First-principles data

When a Mg interstitial (Mg<sub>i</sub>) in 4H-SiC [P6<sub>3</sub>mc, No. 186] (4H polytype, charge +2, no free-carrier scattering, 1e20 defects/cm³) is calculated with HSE06 (partly with r2SCAN force constants) + T-matrix and Boltzmann transport (remark: the same calculation in r2SCAN missed its lab check on dopants that give free carriers; the defect's scattering is probably a little low; from a small supercell, whose images affect the defect strongly), the average inverse relaxation time for phonon-defect scattering at 2 THz is 0.11 ns⁻¹, the average inverse relaxation time for phonon-defect scattering at 3 THz is 0.58 ns⁻¹, the average inverse relaxation time for phonon-defect scattering at 4 THz is 2.0 ns⁻¹, the average inverse relaxation time for phonon-defect scattering at 6 THz is 13 ns⁻¹, the average inverse relaxation time for phonon-defect scattering at 8 THz is 110 ns⁻¹ and the average inverse relaxation time for phonon-defect scattering at 12 THz is 160 ns⁻¹.